{"formula": "Gd₂CuGa₃", "sg": "P3m1", "xc": "r2SCAN meta-GGA", "closest Cu–Ga contact distance [Å]": 2.54, "distance between nearest gallium atoms [Å]": 2.60, "closest Gd–Cu contact distance [Å]": 2.93, "closest Gd–Ga contact distance [Å]": 2.98}
{"formula": "Au₂Ga₂Sb", "sg": "P6₃/mmc", "xc": "r2SCAN meta-GGA", "closest Au–Ga contact distance [Å]": 2.60, "closest Au–Sb contact distance [Å]": 2.91}
{"formula": "ScZrCoNi", "sg": "F-43m", "xc": "r2SCAN meta-GGA", "closest Sc–Co contact distance [Å]": 2.76, "closest Sc–Ni contact distance [Å]": 2.76, "closest Zr–Co contact distance [Å]": 2.76}
{"formula": "Cr₄OF₁₁", "sg": "P1", "xc": "r²SCAN+U", "closest Cr–O contact distance [Å]": 1.78, "closest Cr–F contact distance [Å]": 1.90}
{"formula": "MnPd₂Cu₃", "sg": "Fddd", "xc": "r2SCAN meta-GGA", "distance between nearest copper atoms [Å]": 2.52, "closest Mn–Pd contact distance [Å]": 2.62, "closest Pd–Cu contact distance [Å]": 2.62}
{"formula": "chalcopyrite MgSnSb₂", "xc": "r²SCAN+rVV10", "closest Mg–Sb contact distance [Å]": 2.81, "closest Sn–Sb contact distance [Å]": 2.82}
{"formula": "TaRh2Pt4", "sg": "C2/m", "xc": "r2SCAN meta-GGA", "closest Rh–Pt contact distance [Å]": 2.71, "closest Ta–Rh contact distance [Å]": 2.73, "closest Ta–Pt contact distance [Å]": 2.74}
{"formula": "Sr₃In₁₁", "sg": "Immm", "xc": "r2SCAN meta-GGA", "distance between nearest indium atoms [Å]": 2.86, "closest Sr–In contact distance [Å]": 3.51}
{"formula": "C₁₃H₁₄ClN₃O₃", "sg": "P-1", "xc": "r²SCAN+rVV10", "closest H–N contact distance [Å]": 1.02, "closest H–O contact distance [Å]": 1.03, "closest C–H contact distance [Å]": 1.08, "closest C–O contact distance [Å]": 1.23, "closest C–N contact distance [Å]": 1.31, "distance between nearest carbon atoms [Å]": 1.38}
{"formula": "Sr₂Ni₃CuSb₄", "sg": "P-4m2", "xc": "r2SCAN meta-GGA", "closest Ni–Sb contact distance [Å]": 2.56, "closest Cu–Sb contact distance [Å]": 2.63, "closest Sr–Ni contact distance [Å]": 3.37}
{"formula": "Fe₂MnGa", "sg": "I4/mmm", "xc": "r2SCAN meta-GGA", "distance between nearest iron atoms [Å]": 2.57, "closest Mn–Ga contact distance [Å]": 2.57}
{"formula": "SrIrIn", "sg": "Pnma", "xc": "r2SCAN meta-GGA", "closest Ir–In contact distance [Å]": 2.77, "closest Sr–Ir contact distance [Å]": 3.18}